According to PBEsol, B2 VRu (Pm-3m) (+4.5% uniaxial strain along [111]) has an average DOS within approximately ±0.2 eV of the Fermi level of 1.651 states/eV per atom, a ⟨vF⟩ of 2.940 10⁵ m/s, a strain energy of 21.04 meV per atom and a uniaxial stress (tension positive) of 11.30 GPa.
At the PBEsol level, CuAgBa2S4 (P4/mmm) shows an average DOS within approximately ±0.2 eV of the Fermi level of 0.336 states/eV per atom, a G_Hill of 27.38 GPa, a VRH Young's modulus of 70.43 GPa, a VRH Poisson's ratio of 0.286, an isotropic aggregate VP of 4.377 km s⁻¹ and a S-wave velocity of the polycrystalline material of 2.396 km s⁻¹.
According to LDA, SnCuGe (F-43m) (remark: doubtful) has an average DOS within approximately ±0.2 eV of the Fermi level of 0.499 states/eV per atom and a ⟨vF⟩ of 9.885 10⁵ m/s.
According to WC, ZnPt2ScLa (I-4m2) (ε_biax = -1.5% in the (001) plane) has an average DOS within approximately ±0.2 eV of the Fermi level of 0.701 states/eV per atom.
At the r2SCAN level, MoCu2 (Fd-3m) shows an average DOS within approximately ±0.2 eV of the Fermi level of 0.832 states/eV per atom and a Drude ħω_p (rms average over x, y and z) of 4.259 eV.
According to r2SCAN, CoW3 (Pm-3n) (in the unit cell of V3Co) has an average DOS within approximately ±0.2 eV of the Fermi level of 0.818 states/eV per atom and a spin polarization near EF of -24.38 %.
According to LAK, TiFeCoSi (F-43m) has an average DOS within approximately ±0.2 eV of the Fermi level of 0.404 states/eV per atom, a ⟨vF⟩ of 2.905 10⁵ m/s, a spin polarization near EF of 96.99 % and a maximum site-projected spin moment of 0.873 μ_B.
At the SG4 level, WPtCd (P4/nmm) (+3% biaxial strain in the (001) plane, other dimensions held) shows an average DOS within approximately ±0.2 eV of the Fermi level of 0.536 states/eV per atom, a strain energy of 39.30 meV per atom and an average in-plane stress (tensile positive) of 11.51 GPa.
According to BLYP, FeZr3O (Pm-3m) (in the unit cell of Zr3TiO) has an average DOS within approximately ±0.2 eV of the Fermi level of 1.069 states/eV per atom, a spin polarization near EF of -26.57 % and a maximum site-projected spin moment of 2.782 μ_B.
At the HSE06 level, HfTiOS (P-3m1) shows an average DOS within approximately ±0.2 eV of the Fermi level of 0.471 states/eV per atom.
According to PBEsol, Co4PtAl5 (P4/mmm) (+3.38% shear strain between [110] and [001]) has an average DOS within approximately ±0.2 eV of the Fermi level of 0.346 states/eV per atom, a strain energy of 5.319 meV per atom and a stress in shear of 4.259 GPa.
According to r2SCAN, PtMg2SrGe (I4mm) has an average DOS within approximately ±0.2 eV of the Fermi level of 0.392 states/eV per atom, a Drude ħω_p (rms average over x, y and z) of 4.465 eV, a Drude ħω_p (ab-plane component) of 3.280 eV, an ωp ∥ c of 6.189 eV, a ρ × λ (directional average) of 18.58 10⁻¹⁶ Ω m² and a ρλ figure of merit for basal-plane transport of 29.25 10⁻¹⁶ Ω m².